First-principles data

| Compound | Case | Theory | Remark | Quadrupole coupling C_Q of ¹¹⁵In [MHz] | Field-gradient asymmetry η |
|---|---|---|---|---|---|
| a-InGaZnO₄ at a low density of 4.75 g/cm³ | In atom (bonded to 6 O at 2.02 to 2.57 Å), pristine structure from quench run 3 | r²SCAN | such values missed their lab check, which had only other elements; a learned potential made the glass | -227 | 0.41 |